DFT results

Task: estimate the r²SCAN molecular dynamics result for the recoil ejection of OH from the surface of hydroxylated monoclinic ZrO2(-111), with 4.5 bridging OH per nm² (kick along the outward normal to the group OH as a whole, which has 2 O-Zr bonds to the surface and whose O lies 0.39 Å below the highest atom, 1.33 nm² cell at 0 K, one trajectory after a recoil of 6.595 eV) (remark: the fragment may still share charge with the slab where its flight was stopped).
Answer: rise of the OH (at 6.37 fs) 0.54 Å, rise of the OH (at 13.41 fs) 1.07 Å, rise of the OH (at 20.04 fs) 1.50 Å, rise of the OH (at 28.89 fs) 2.02 Å, rise of the OH (at 39.39 fs) 2.55 Å and rise of the OH (at 49.89 fs) 3.03 Å